First-principles data

| compound | space group | method | ΔE_f [eV/atom] |
|---|---|---|---|
| Co3P4 | Immm | PBEsol | -0.21 |